Calculated properties

When HfZr2SiO8 [P-42m] is calculated with vdW-DF3-opt2, the V/N is 10.5 Å3/atom.

We ran r²SCAN+rVV10 on NaAlPb2O6 [R3] and found that its V/N is 12.0 Å3/atom.